Calculated properties

Compound & Symmetry & Case & Functional & Remark & Result \\
\hline
SbSe$_2$ & P$\bar{3}$m1 & nanosheet, 3 layers & rev-vdW-DF2 & - & density of states within about 0.2 eV of the Fermi energy 0.608 states/eV per atom \\
Ca8AuBi5 & I-4 & neutral Bi vacancy (site 1 of 2), 28-atom cell & HSE12s & - & calculated maximum gap around the Fermi energy 0.856 eV; net magnetic moment of the simulation cell (spin only) 1 μB; maximum atom-resolved spin moment 0.035 μB \\
CaTi$_2$WO$_8$ & C2/m & (100) face, 3.5 Å film & HISS & - & calculated E$_g$ 2.49 eV \\
orthorhombic perovskite YGaO$_3$ & - & C$_{O}$ (4-fold site), 1 in 24 & HSEsol & doubtful: differences from other cells or methods may come from unequal k-meshes, smearings or other settings & maximum atom-resolved spin moment 0.790 μB \\
MgGa$_2$Te$_4$ & I$\bar{4}$2m & - & hybrid DFT (HSE06) & - & calculated minimum direct band gap 1.360 eV \\
Hf$_2$TaRu & P4/mmm & (110) face, 9.1 Å film & MS1 & doubtful: it includes the strain energy of another functional's geometry & γ$_{surf}$ 2.11 J/m² \\
MgHf$_4$In$_5$ & P4/mmm & (101) face, 9.2 Å film & hybrid DFT (HSE06) & - & WF 3.75 eV \\
MgZrRh & Pnma & - & OFR2 & - & density of states within about 0.4 eV of the Fermi energy 0.621 states/eV per atom \\
VCr$_2$Mn$_3$ & P4/mmm & (101) face, 8.0 Å film & BEEF-vdW & doubtful: it includes the strain energy of another functional's geometry & γ$_{surf}$ 3.38 J/m² \\
CsCrSe$_2$ & R$\bar{3}$m & Sb$_{Se}$, 1 in 14 & hybrid DFT (HSE06) & doubtful: it includes the strain energy of another functional's geometry & substitution energy E$_{sub}$ 2.49 eV \\
Sn$_3$Ge$_4$ & Cm & neutral Ge$_{Sn}$ (site 1 of 6), 42-atom cell, Sn-rich & SG4 & doubtful: it includes the strain energy of another functional's geometry & defect formation enthalpy ΔH$_f$ -0.01 eV \\
NiBi & Cmcm & (100) face, 5.5 Å film & HSE03+SOC & doubtful & density of states within about 0.2 eV of the Fermi energy 0.362 states/eV per atom \\